Simulation summary

* In₂Ga₃BAs₆ (Pm): DFT (PBEsol) (remark: doubtful: the cell and its end members may not have kept one structure) energy of mixing from In5BAs6 and Ga5BAs6 in the Pm structure 17.61 meV/atom
* RuWO5 (Amm2): DFT (PBEsol) formation energy -1.62 eV per atom
* (11-20) Au₂Cu₃InSn₆ surface (R-3), 11.2 Å thick: HSE06 hybrid DFT calculated band gap 0.00 eV
* Ba₃Hf₂InO₉ (P-3m1), Ca dopant on a Ba site (site 1 of 2), 1 in every 6 substituted: SCAN+rVV10 density of states within about 0.4 eV of the Fermi level 0.755 states/eV per atom
* ordered Sn₀.₁₂₅Ge₀.₇₅Si₀.₁₂₅ (Amm2), neutral Ge antisite on the Sn site, relative to the pure elements, supercell of 32 atoms: MACE-MPA-0 (machine-learned potential) formation energy -0.27 eV
* La₅Zn₂Te (I4/mcm), neutral Te self-interstitial, supercell size: 32 atoms: DFT (PBEsol) density of states within about 0.4 eV of the Fermi level 1.051 states/eV per atom
* Ti4AuSbN2 (P-6m2), neutral N vacancy, 32-atom cell, from the pure elements: optB86b-vdW (remark: doubtful: it includes the strain energy of another functional's geometry) formation energy 4.19 eV
* (10-10) ScNiAl surface (P-62m), 11.8 Å thick: DFT (PBEsol) work function 3.59 eV
* NbRu₂Zn (Immm): DFT (PBEsol) elastic Debye temperature 394.7 K
* Hf₄Ru₅Zn (P4/mmm), neutral Ru antisite on the Zn site, supercell size: 40 atoms: r2SCAN meta-GGA density of states within about 0.4 eV of the Fermi level 0.368 states/eV per atom
* (001) Ba₂InO₄ surface (I4/mmm), 13.2 Å thick: r2SCAN meta-GGA work function 4.21 eV
* (010) Ga₆PAs₅ surface (Cm), 17.9 Å thick: r2SCAN meta-GGA mean distance to the nearest neighbour 2.407 Å, distance between the film's outermost nuclei 16.41 Å, shortest distance between two atoms 2.341 Å
* Y₃Rh₈Ga (Cm), neutral vacant Y site (next to 3 Ga, 12 Rh and 1 Y), relative to the pure elements, supercell of 36 atoms: DFT (PBEsol) formation energy 3.30 eV
* ε-Fe₅Al₈, Ti dopant on a Fe site (12-fold site), 1 in every 10 substituted: DFT (PBEsol) density of states within about 0.4 eV of the Fermi level 0.645 states/eV per atom, spin polarisation near the Fermi level -39.68 %, net spin moment of the cell 11.43 μB, largest spin moment on one atom 1.815 μB
* Y₆C₂N (C2/m), neutral C antisite on the N site, relative to the pure elements, supercell of 36 atoms: PET-MAD-S 1.6 (machine-learned potential) formation energy 2.58 eV
* BaYB₁₂ (P4/mmm), neutral vacant B site (site 1 of 3), supercell size: 28 atoms: optPBE-vdW density of states within about 0.4 eV of the Fermi level 0.182 states/eV per atom